Al$_{3}$ScAs$_{4}$S$_{16}$ (I$\bar{4}$, #82) was studied in PBEsol, where its electron band mass equals 0.63 mₑ.
SnPt3S8 (P-3m1) was studied in r2SCAN+D3(BJ), where its calculated band-gap energy equals 1.0 eV.
Within r2SCAN+SOC, the Sb$_\text{Sn}$ defect in SnTi$_{3}$ (Pm$\bar{3}$m, #221) (1 in every 8 substituted) is found to have a DOS near E$_{F}$ (about ±0.4 eV) of 1.340 states/eV per atom.
an AgBaSbSe$_{3}$(010) slab (P2$_{1}$/m, #11) (d$_{slab}$ = 10.6 Å) was studied in HISS+SOC, where its calculated direct band gap equals 1.671 eV.
a BiCa$_{2}$S(11$\bar{2}$0) slab (R$\bar{3}$m, #166) (d$_{slab}$ = 6.0 Å) was studied in r2SCAN, where its mean nearest-neighbor separation equals 2.861 angstrom, its film thickness t from the outermost nuclear positions equals 4.088 angstrom and its minimum atomic pair distance r$_{min}$ equals 2.756 angstrom.
Within r2SCAN, a neutral Pd-on-Pt antisite in ScPtPd6 (P4/mmm) (32-atom cell, from the pure elements) is found to have a defect formation enthalpy ΔH$_{f}$ of 0.0 eV.
A neutral C vacancy in MgTi3C (Pm-3m) (40-atom cell, from the pure elements) was studied in OFR2 (remark: doubtful: it includes the strain energy of another functional's geometry), where its defect formation enthalpy ΔH$_{f}$ equals 3.1 eV.
a WTa$_{2}$Ge$_{6}$(001) slab (C222, #21) (d$_{slab}$ = 6.7 Å) was studied in r2SCAN, where its DOS near E$_{F}$ (about ±0.2 eV) equals 0.726 states/eV per atom.